DFT results

formula	symmetry	method	computed smallest direct gap [eV]
InGaSSe	P3m1	HSE06@PBE	1.227